## Ta substituting for Si at the coincidence interface of Si-terminated CoSi2(111) with β-Si3N4(0001), one solute atom per 0.49 nm², matched at 4:1 surface cells, rotated by 0°, Si3N4 strained by -1.2% and -1.2%
r2SCAN results
remark: not checked against measurements; an idealized interface, with no sites tried inside the Si3N4; depends on the coverage, as the cell is narrow; the fracture surfaces are metastable
E_seg,FS (substitutional site in bulk CoSi₂, solute on the CoSi₂ fracture surface, negative if favourable): -0.44 eV

## Cu substituting for Si at the coincidence CoSi₂–Ta interface (Si-terminated CoSi₂(111), bcc Ta(110)), Γ = 1/1.22 atoms/nm², 5:8 interface supercell, twisted by 24.7°, Ta lattice strained 0.5% and -1.5%
r2SCAN results
remark: not checked against measurements; an idealized interface, with no sites tried inside the Ta; the conductor would break within itself first
E_seg,FS (substitutional site in bulk CoSi₂, solute on the CoSi₂ fracture surface, negative if favourable): -0.44 eV